Computed values

Task: estimate the r²SCAN result for Sc4SeS2 (Cmcm, no. 63).
Answer: elongation of the equilibrium shape 1.03, flatness of the equilibrium shape 1.06, share of the equilibrium shape on its main form of face 43 %, mean surface energy of the equilibrium shape 0.854 J/m², formation energy of a 5 nm particle -1.548 eV per atom and sphericity of the equilibrium shape 0.89